Computed values

Mn5As (space group Cmmm); r²SCAN (remark: doubtful: it relaxed to a cell whose proportions differ from the given one's by over 8%); atomic volume: 15.4 Å³ per atom
Al4As3Sb (space group R3m); LDA; reciprocal of the direction-averaged inverse hole effective mass: 0.258 mₑ; G$_{VRH}$: 39.42 GPa; isotropic Young's modulus in the Voigt–Reuss–Hill (VRH) scheme: 99.20 GPa; elastic tensor component C$_{11}$: 127.7 GPa; elastic tensor component C$_{12}$: 41.69 GPa
ScCuSi (space group P6$_{3}$/mmc), (0001)-plane biaxial strain: +1.6%; r²SCAN; density of electronic states g(E) within roughly 0.2 eV on either side of the Fermi level: 0.396 states/eV per atom; strain energy: 5.829 meV per atom; average in-plane normal stress (+ tensile, − compressive): 3.837 GPa
CaYS$_{2}$ (space group R-3m); GGA-PBEsol; atomic volume: 21.1 Å³ per atom
Ga5P4Sb (space group I-4m2); GFN1-xTB (tight binding); lowest ω$_{opt}$(Γ) (< 0 if imaginary): 37.39 cm⁻¹
L10 manganese aluminum, (110)-plane biaxial strain: -2.4%; SevenNet-l3i5 (machine-learned potential) (remark: without LO-TO splitting); highest phonon wavenumber at q = 0 (without LO–TO splitting): 326 cm⁻¹
A-type Y2O3 (space group P-3m1); HSE; theoretical E$_{g}$ (direct): 6.029 eV [lab value: Y2O3 (Ia-3): band gap = 5.6 eV (approximate value)]
LaAgGa$_{2}$Al (space group I-4m2); r²SCAN+D3(BJ); atomic volume: 20.1 Å³ per atom
ScZnAlO$_{4}$ (space group R3m); rVV10 (remark: doubtful); reciprocal of the direction-averaged inverse hole effective mass: 1.953 mₑ
ordered Mg$_{0.5}$Cd$_{0.25}$Zn$_{0.25}$Te (space group Pmm2), shear strain of +2.25% between the [010] and [100] directions; r²SCAN; strain energy: 0.491 meV per atom; shear component of the stress tensor: 0.213 GPa
HfIrAu$_{2}$ (space group P4/mmm); LDA; theoretical E$_{gap}$: 0.00 eV
SnCuP (space group P-62m); r²SCAN; atomic volume: 17.9 Å³ per atom
Ni$_{4}$Mg$_{3}$In$_{5}$ (space group P-43m); vdW-DF-cx; formation energy: -0.10 eV per atom
ScTa$_{5}$ (space group P-62m); OFR2; density of electronic states g(E) within roughly 0.2 eV on either side of the Fermi level: 1.195 states/eV per atom
MgHgSn2P4 (space group I-4); LAK; theoretical E$_{gap}$: 1.36 eV
BSiAsN$_{4}$ (space group R3); MS0; formation energy: -0.47 eV per atom
RbFeF6 (space group R-3m); vdW-DF2; net spin moment: 0.38 μB/atom
ScInN2 (space group R-3m), +2.4% biaxial strain in the (0001) plane; r²SCAN; lattice strain Δd/d$_{0}$ of the (0001) planes: -1.243 %
LaBiV2O8 (space group I-4m2); HSE (remark: doubtful: it includes the strain energy of another functional's geometry); E$_{mix}$ (ref. BiVO$_{4}$ and LaVO$_{4}$, both I41/amd): 5.450 meV per atom
VTa$_{2}$ (space group P-3m1); LDA+SOC; density of electronic states g(E) within roughly 0.2 eV on either side of the Fermi level: 1.548 states/eV per atom; mean magnitude of the group velocity on the Fermi surface: 2.939 10⁵ m/s
TiMo$_{2}$Pt (space group P4$_{2}$/mmc); AM05; density of electronic states g(E) within roughly 0.2 eV on either side of the Fermi level: 1.263 states/eV per atom
NbRuZn (space group P6$_{3}$/mmc); r²SCAN; ρλ figure of merit for c-axis transport: 6.067 10⁻¹⁶ Ω m²
Al$_{2}$CrN$_{3}$ (space group C2/m); PET-OMat-S (machine-learned potential); maximum phonon frequency at Γ (simulation cell): 716.8 cm⁻¹
Mg$_{2}$PtZn (space group P6$_{3}$/mmc); r²SCAN; formation energy: -0.58 eV per atom
ScRhPdCd (space group F-43m), keeping the ScRhNiCd lattice; HSE; theoretical E$_{gap}$: 0.00 eV
NaLaYAg (space group P4mm); GGA-PBEsol; lowest ω$_{opt}$(Γ) (< 0 if imaginary): 70.62 cm⁻¹; ab-plane electron-phonon resistivity at 300 K: 106.5 μΩ·cm; c-axis resistivity due to electron-phonon scattering at 300 K: 171.7 μΩ·cm; e-ph coupling constant: 0.942; electronic mean free path at T = 300 K: 2.002 nm
ordered Mo$_{0.5}$W$_{0.5}$Au$_{5}$ (space group C2/m); r²SCAN+D3(BJ) (remark: doubtful: the cells may be in different spin or electronic states, so their differences needn't come from the stated change); E$_{mix}$ (ref. WAu$_{5}$ and MoAu$_{5}$, both Cmmm): -9.106 meV per atom
VRh$_{7}$ (space group Fm-3m); LDA; atomic volume: 13.1 Å³ per atom
Zr$_{3}$SSe$_{5}$ (space group P3m1), (0001)-plane biaxial strain: -1%; LDA; theoretical E$_{gap}$: 0.00 eV
SrOCl (space group C2/m), on the lattice of CaOCl; HSE06+D3 (remark: without LO-TO splitting); highest phonon wavenumber at q = 0 (without LO–TO splitting): 970 cm⁻¹
Ca6PdSb2Au3 (space group Immm); MACE-MPA-0 (machine-learned potential); formation energy: -0.85 eV per atom
manganese ditelluride (MnTe$_{2}$) (space group P-3m1); PBEsol+SOC; net spin moment: 1.04 μB/atom